compound	space group	case	method	remark	formation energy [eV]
ZnTiNb$_{2}$O$_{8}$	No. 3	v$_{\mathrm{O}}^{0}$ center (site 3 of 4), 24-atom supercell, referenced to the pure elements	WC	doubtful: it includes the strain energy of another functional's geometry	5.73
W$_{3}$MoSi$_{2}$C$_{6}$	No. 156	v$_{\mathrm{C}}^{0}$ center (site 6 of 6), 48-atom supercell, referenced to the pure elements	DFT-HSE06	doubtful: it includes the strain energy of another functional's geometry	-0.23
Hf2ZrRh	P4/mmm	neutral Zr interstitial, 32-atom cell, from the pure elements	MACE-MPA-0 (machine-learned potential)	-	3.51
Sc$_{3}$Ni$_{4}$Ge$_{4}$	No. 71	v$_{\mathrm{Sc}}^{0}$ center (6-fold site), 33-atom supercell, referenced to the pure elements	PET-OMat-S (machine-learned potential)	-	3.01
MgY$_{3}$N	No. 221	v$_{\mathrm{Y}}^{0}$ center, 40-atom supercell, referenced to the pure elements	DFT-HSE06	doubtful: it includes the strain energy of another functional's geometry	2.45
Hf$_{3}$RhCo$_{2}$Al$_{3}$	No. 157	v$_{\mathrm{Al}}^{0}$ center, 27-atom supercell, referenced to the pure elements	DFT-HSE06	doubtful: it includes the strain energy of another functional's geometry	2.53
Fe$_{2}$Co$_{3}$Pt	No. 123	v$_{\mathrm{Co}}^{0}$ center (14-fold site), 24-atom supercell, referenced to the pure elements	DFT-PBEsol	-	1.78
Ga6PAs3Sb2	C222	neutral O interstitial, 24-atom cell, from the pure elements	DFT-HSE06	doubtful: it includes the strain energy of another functional's geometry	-1.55
Cs$_{2}$Li$_{2}$ZrSe$_{4}$	No. 21	v$_{\mathrm{Cs}}^{0}$ center, 36-atom supercell, referenced to the pure elements	DFT-PBEsol	-	3.47
HfZrMoZn	P4mm	neutral Zn vacancy, 32-atom cell, from the pure elements	DFT-r2SCAN	-	1.85
Y10In3Te3	P-62m	neutral In vacancy, 32-atom cell, from the pure elements	BEEF-vdW	doubtful: it includes the strain energy of another functional's geometry	2.62
Sc8Si3Te4Se	R-3m	neutral Sc vacancy (next to 1 Se, 2 Si and 3 Te), 32-atom cell, from the pure elements	DFT-HSE06	doubtful: it includes the strain energy of another functional's geometry	2.83
ScPb$_{2}$BiO$_{6}$	No. 14	v$_{\mathrm{Pb}}^{0}$ center, 40-atom supercell, referenced to the pure elements	DFT-r2SCAN	-	4.00
FrNaH$_{2}$	No. 129	v$_{\mathrm{Na}}^{0}$ center, 32-atom supercell, referenced to the pure elements	AM05	doubtful: it includes the strain energy of another functional's geometry	2.49
Au$_{2}$Ag$_{2}$In	No. 160	Au$_{\mathrm{Ag}}^{0}$ center (next to 9 Ag and 3 Au), 35-atom supercell, referenced to the pure elements	DFT-PBEsol	-	-0.08
Mn$_{4}$ZnGaC$_{2}$	No. 187	v$_{\mathrm{Ga}}^{0}$ center, 32-atom supercell, referenced to the pure elements	PET-OMat-S (machine-learned potential)	-	1.59
La$_{2}$Rh$_{4}$ZnGa$_{3}$	No. 115	v$_{\mathrm{Ga}}^{0}$ center (4-fold site), 30-atom supercell, referenced to the pure elements	DFT-PBEsol	-	2.08
Co$_{3}$Al$_{3}$Si	No. 166	Si$_{\mathrm{i}}^{0}$ center, 28-atom supercell, referenced to the pure elements	PET-OMat-S (machine-learned potential)	-	-0.04
stannous chloride (SnCl$_{2}$)	No. 12	v$_{\mathrm{Sn}}^{0}$ center (5-fold site), supercell size: 27 atoms, chemical potential limit: Cl-rich	MACE-MPA-0 (machine-learned potential)	doubtful: it includes the strain energy of another functional's geometry	-2.12
FrKCl2	R-3m	neutral Li interstitial, 28-atom cell, from the pure elements	DFT-PBEsol	-	1.43
Cr$_{2}$Ru	No. 227	v$_{\mathrm{Cr}}^{0}$ center, supercell size: 24 atoms, chemical potential limit: Ru-rich	PET-OMAD-S (machine-learned potential)	-	1.49
NaMgCuF$_{6}$	No. 149	v$_{\mathrm{F}}^{0}$ center, 27-atom supercell, referenced to the pure elements	SevenNet-l3i5 (machine-learned potential)	-	1.72
SrPtCuAs$_{2}$	No. 129	v$_{\mathrm{Cu}}^{0}$ center, 30-atom supercell, referenced to the pure elements	PET-OMAD-S (machine-learned potential)	-	0.32
Sc$_{8}$Te	No. 189	v$_{\mathrm{Sc}}^{0}$ center (13-fold site), supercell size: 27 atoms, chemical potential limit: Te-rich	DFT-PBEsol	-	2.06